DFT results

barium lanthanum niobium oxide (Ba2LaNbO6) in R-3, +1.6% isotropic strain within the (0001) plane by r²SCAN -> strain perpendicular to the (0001) plane -1.456 %
ZrSn2S3Se3 in P3m1, +1% biaxial strain in the (0001) plane by r2SCAN+D3(BJ) -> strain perpendicular to the (0001) plane -0.661 %
In5N2P2As in R3m, +1.6% biaxial strain in the (0001) plane by r²SCAN -> strain perpendicular to the (0001) plane -0.977 %
gallium carbide (Ga4C3) in R-3m, +0.8% isotropic strain within the (0001) plane by HSE06 -> strain perpendicular to the (0001) plane -0.357 %